With SG4, we obtain for alpha-Ta2C in P-3m1 an E_f of -0.67 eV per atom. Measurements on it find a formation enthalpy of -197.5 kJ/mol, or -0.6823 eV/atom (298 K).
Calculations on Li6OTe2 in Fm-3m with r2SCAN yield an E_f of -1.41 eV per atom.
Calculations on monoclinic RbCN with PBEsol yield an E_f of -0.23 eV per atom. Experiment gives RbCN (Fm-3m) a formation enthalpy of -117 kJ/mol (298.15 K).
Calculations on Sc4Se3S in Pm-3m with r2SCAN yield an E_f of -1.88 eV per atom.
With r2SCAN, we obtain for Zr3Ti2Zn in P4/mmm an E_f of -0.04 eV per atom.
With LDA, we obtain for La3SbTe2 in Immm (remark: doubtful: it includes the strain energy of another functional's geometry) an E_f of -1.49 eV per atom.
With RPA@r²SCAN, we obtain for CaAu2Si2 in I4/mmm an E_f of -0.39 eV per atom.
With PBEsol, we obtain for Co2N in Pnnm an E_f of -0.06 eV per atom.
Calculations on Mn8SeTe7 in P3m1 with r²SCAN+rVV10 (remark: not the ground state) yield an E_f of -0.55 eV per atom.
Calculations on Y3Pd2Ga in P4/mmm with r²SCAN+SOC yield an E_f of -0.84 eV per atom.
Calculations on Hg3ZnTe4 in R3m with PBEsol yield an E_f of -0.19 eV per atom.
With WC, we obtain for NbNiB4 in Cmmm (remark: doubtful: it includes the strain energy of another functional's geometry) an E_f of -0.35 eV per atom.
With MS-PBEl, we obtain for Mg2HfTaN4 in P2/m (remark: doubtful: it includes the strain energy of another functional's geometry) an E_f of -1.19 eV per atom.
Calculations on Pd2Sn2SeS5 in Cm with rVV10 yield an E_f of -0.41 eV per atom.
With PET-OMAD-S (machine-learned potential), we obtain for PbSnS2 in P4/mmm an E_f of -0.50 eV per atom.
Calculations on Zr3Ir2In3 in P-62m with SevenNet-l3i5 (machine-learned potential) yield an E_f of -0.60 eV per atom.
Calculations on Ga5Al3Sb2As6 in Amm2 with TM (remark: doubtful: it includes the strain energy of another functional's geometry) yield an E_f of -0.25 eV per atom.
With HSE06, we obtain for BaCaAu4Si4 in Cmmm an E_f of -0.43 eV per atom.
Calculations on WBiO4 in Pnc2 with r2SCAN yield an E_f of -1.78 eV per atom.
Calculations on Fr2TlIn3Cl6 in Amm2 with r2SCAN yield an E_f of -1.36 eV per atom.
With HSE06+D3(BJ), we obtain for InPS3 in Cmc21 an E_f of -0.44 eV per atom.
With N12, we obtain for TiZrTa2Si2 in I4mm an E_f of -0.78 eV per atom.
Calculations on MgSiSb2 in I-42d with AM05 yield an E_f of -0.01 eV per atom.
With PBEsol, we obtain for Ba10LaMg in I4/mmm an E_f of 0.06 eV per atom.